With hybrid DFT (HSE06), we obtain for ZrSn3Te7Se (Pm) (remark: doubtful: it includes the strain energy of another functional's geometry) a mixing energy relative to ZrSn3Se8 and ZrSn3Te8 in the P2/m structure of -2.959 meV atom⁻¹. With SevenNet-0 (machine-learned potential), we obtain for TaMo2 (Cmcm) an atomic volume of 16.7 A^3/atom. With optPBE-vdW, we obtain for Sn11C (P3m1) a DOS within ~0.4 eV of EF of 0.252 states/eV per atom. Calculations on BaTaN2 (R-3m) with hybrid DFT (HSE06) yield a DOS within ~0.2 eV of EF of 0.291 states/eV per atom, an average band velocity magnitude at EF of 7.073 10⁵ m/s, a polycrystalline shear modulus in the Voigt-Reuss-Hill approximation of 121.9 GPa, an isotropic Young's modulus in the Voigt–Reuss–Hill (VRH) scheme of 298.4 GPa, a stiffness matrix element C11 of 351.8 GPa and a stiffness matrix element C12 of 107.3 GPa. With DFT (PBEsol), we obtain for TaCuAl (I4mm) a ρλ figure of merit for basal-plane transport of 9.728 10⁻¹⁶ Ω m² and a ρ0 × λ (∥ c) of 30.47 10⁻¹⁶ Ω m². With G0W0+BSE, we obtain for Sr2BiSbO6 (R-3) (at 8 GPa) an EB of the lowest-lying direct exciton of 0.546 eV and an index of refraction at 589 nm (excitons included) of 2.222. With MACE-MPA-0 (machine-learned potential), we obtain for SrHg2Al2 (I4/mmm) an atomic volume of 24.2 A^3/atom. With DFT (r2SCAN), we obtain for Rb2AgRhH6 (P-3m1) (-4.5% biaxial strain in the (0001) plane) an εs of 7.4. With DFT (r2SCAN), we obtain for Cs2TeCl2Br4 (I4/mmm) (lattice parameters set to Rb2TeCl2Br4 values) a lowest optical phonon frequency at Γ (imaginary shown as negative) of 26.54 cm^-1. With DFT-LDA, we obtain for MnGaSn (I4mm) (+0.5% biaxial strain in the (001) plane) a DOS within ~0.4 eV of EF of 0.774 states/eV per atom and a largest on-site spin moment of 2.971 μ_B. Calculations on LiGeP (R3m) with DFT (r2SCAN) yield a formation energy per atom of -0.37 eV/atom. With rSCAN, we obtain for Pt2IrZn (Cmmm) a formation energy per atom of -0.27 eV/atom. With DFT (PBEsol), we obtain for GaAl2N3 (I4/mmm) (ε_biax = -0.8% in the (001) plane) a strain energy of 1.676 meV atom⁻¹ and a mean in-plane stress σ∥ (positive = tensile) of -3.854 GPa. Calculations on Sb2S2Te (Cm) with PET-OMAD-S+D3(BJ) (machine-learned potential) yield an atomic volume of 24.6 A^3/atom. With SevenNet-0 (machine-learned potential), we obtain for NbMo2Si6 (C222) (+2% biaxial (001) strain at constant perpendicular cell length) a lowest optical phonon frequency at Γ (imaginary shown as negative) of 84.85 cm^-1. With PET-OMat-S (machine-learned potential), we obtain for Sn5Ge4Pb3 (Cm) (remark: without LO-TO splitting) a highest-frequency Γ mode without LO–TO splitting of 209 cm^-1. Calculations on K2CuIrH6 (P-3m1) (+1% biaxial (0001) strain at constant perpendicular cell length) with hybrid DFT (HSE06) yield a lowest optical phonon frequency at Γ (imaginary shown as negative) of -36.13 cm^-1. Calculations on Ta3TiV2C6 (P3m1) with r2SCAN+SOC yield a formation energy per atom of -0.72 eV/atom. With WC, we obtain for AlPSe4 (I-4) an effective mass of electrons of 0.66 mₑ. With HSEsol, we obtain for BaBe2P2 (P-3m1) a calculated Eg^dir of 1.002 eV. With DFT (r2SCAN), we obtain for Ni6HfAl (P-6m2) (remark: without LO-TO splitting) a highest-frequency Γ mode without LO–TO splitting of 309 cm^-1. Calculations on ScPt6In (P4/mmm) with DFT-LDA yield an atomic volume of 15.4 A^3/atom. Calculations on 1T-hafnium disulphide (P-3m1) (+3.6% [1-100] uniaxial strain, lateral dimensions fixed) with M05 yield a calculated Eg^dir of 3.583 eV. With DFT (PBEsol), we obtain for KInTe2 (I4/mcm) (remark: without LO-TO splitting) a highest-frequency Γ mode without LO–TO splitting of 184 cm^-1.